Within r²SCAN, cubic LaCuO3 (remark: With all its spins parallel, the crystal lies 52 meV per spin above this order in r2SCAN, which is far less than in the model. So its spins don't follow the model, and none of these values can be relied on) is found to have an AFM ordering temperature (TN) of 646 K, a molecular-field ordering temperature of 857 K, a Curie–Weiss θ of -875 K, a spin-wave bandwidth of 520 meV and a fastest spin-wave speed of 190 km s⁻¹.